First-principles data

dissociation of adsorbed cyclo[CCHCH(O)CH2CH2CH] into cyclo[CCCH2CH2CH(O)CH]* and H* on Ru(0001)
functional: harmonic transition-state theory on optB88-vdW//rev-vdW-DF2
remark: the same calculation in rev-vdW-DF2 missed its lab check on barriers
decadic logarithm of the forward rate coefficient in s⁻¹ at 200 °C: 8.7
decadic logarithm of the forward rate coefficient in s⁻¹ at 300 °C: 9.4
decadic logarithm of the forward rate coefficient in s⁻¹ at 400 °C: 10.0
log10 kb (s⁻¹ per site, unit coverages) at 300 °C: 7.6

elementary step CHCO* + * → CHC* + O* on Mo(110)
functional: harmonic transition-state theory on r²SCAN+rVV10//rev-vdW-DF2
remark: the same calculation in rev-vdW-DF2 missed its lab check on barriers
decadic logarithm of the forward rate coefficient in s⁻¹ at 200 °C: 5.7
decadic logarithm of the forward rate coefficient in s⁻¹ at 300 °C: 7.0
decadic logarithm of the forward rate coefficient in s⁻¹ at 400 °C: 7.9
log10 kb (s⁻¹ per site, unit coverages) at 300 °C: -11.5